{"formula": "an extra Zn atom in hydrogenated amorphous silicon carbonitride (SiCN:H) with 21% H", "case": "charge 0, mean over cells", "xc": "HSE06 on r²SCAN geometries", "remark": "not checked against measurements; the glass is a bond-switching model; the guest binds to a flaw of the glass in some cells; may be too low, as a lower state was found; an electronic state is unsure; a lower path may be missing", "migration barrier over 10 Å from the lowest-energy site [eV]": 3.25}